First-principles data

With optB88-vdW//rev-vdW-DF2, we obtain for CCCC(CF₂)O adsorbed on Al-terminated theta-CuAl₂(001) (remark: the same calculation in rev-vdW-DF2 missed its lab check) a reaction energy of formation from gaseous CH₄, H₂O, HF and H₂ of 7.75 eV.

With r2SCAN+rVV10//rev-vdW-DF2, we obtain for Ru(chd) adsorbed on Al-terminated RuAl(100) precovered with 9.3 Al per nm² (1.07 nm² cell, chd: 1,3-cyclohexadiene) (remark: the same calculation in rev-vdW-DF2 missed its lab check on clean surfaces) a formation energy E_f with respect to solid ruthenium and gaseous CH₄ and H₂ of 4.55 eV and an adsorption energy difference from the bare surface (positive if weaker) of -1.72 eV.